First-principles data

monoclinic calcium cobalt oxide Ca₂Co₃O₈ in C2/m, monoclinic was studied in r2SCAN, where its volume equals 11.1 Å^3/atom.

monoclinic strontium calcium magnesium oxide SrCaMg₄O₆ in C2/m, monoclinic was studied in PBEsol, where its volume equals 11.8 Å^3/atom.

monoclinic La₂AgAs₂O in C2/m, monoclinic was studied in SevenNet-0 (machine-learned potential) (remark: doubtful: it relaxed to a cell whose proportions differ from the given one's by over 8%), where its volume equals 23.2 Å^3/atom.

Within r2SCAN, V4AuAlC2 in P-6m2 is found to have a volume of 12.1 Å^3/atom.